When a defect pair of a substitutional C impurity at the O site and a substitutional Zr impurity at the Hf site in o-HfO2 (space group #29) (charge +1, spin 1/2, on the O site with 4 Hf at a mean 2.18 Å, about C1 symmetry, nucleus: Hf with 7 O at 2.03 to 2.25 Å, 4.51 Å from the atom with the most spin) is calculated with HSE06 (remark: the electron may be partly the host's own; the isotropic part lacks core polarization), the isotropic ¹⁷⁷Hf hyperfine coupling a is 12.1 MHz and the axial ¹⁷⁷Hf hyperfine coupling b (A∥ = a + 2b) is 1.00 MHz.